First-principles data

TlHg3Cl7 (#12) by r2SCAN+rVV10 shifted to the HSE06 gap -> photon energy hν at the 1 per micron onset of direct absorption 3.94 eV, calculated absorption edge offset above Eg 0.75 eV, photon energy hν at the 10 per micron onset of direct absorption 4.38 eV, 589 nm absorption coefficient due to k-conserving transitions 0.00 per μm, ideal PCE at 0.5 μm absorber thickness (direct transitions only) 0.1 %
Rb3La2YS6 (C2/m) by r2SCAN+rVV10 shifted to the HSE06 gap -> photon energy hν at the 1 per micron onset of direct absorption 3.72 eV, calculated absorption edge offset above Eg 0.31 eV, photon energy hν at the 10 per micron onset of direct absorption 3.85 eV, 589 nm absorption coefficient due to k-conserving transitions 0.00 per μm, ideal PCE at 0.5 μm absorber thickness (direct transitions only) 0.5 %